First-principles data

According to HSE06 hybrid DFT, ScGaAl2N4 (Cm) has a relative energy taking the Pm atomic ordering with 46% unlike-species pairs as zero of -3.430 meV per atom.

At the DFT (PBEsol) level, ZnAl2SnN4 (zinc aluminum tin nitride) (Pm, no. 6) (Pm ordered phase, 62% dissimilar pairs) shows a relative energy taking the Pm atomic ordering with 46% unlike-species pairs as zero of 3.004 meV per atom.